DFT results

formula & space group & system & method & result \\
\hline
Cl8Mn3Na2 & No. 166 & UUD spin structure & GGA-PBEsol & largest spin moment on one atom 4.310 μB; energy relative to the parallel start -13.89 meV per Mn atom \\
CuGe2O5 & No. 2 & same cell size and shape as CdGe2O5 & AK13 & largest spin moment on one atom 0.676 μB \\